Simulation summary

HSE06 run on interstitial H near the interface of GeO2 on Ge(111), 1.2 Å into the amorphous GeO2 from interface 1, bonded to 1 O at charge +1, bonded to 1 O at charge -1 (remark: one site in one model; shallow levels aren't counted; the H stays a proton, with its electrons on the stack's own atoms) finished: preferred charge state for a Fermi level at the Ge valence-band edge = 1 e, charge state of lowest formation energy at the Ge conduction band minimum = -1 e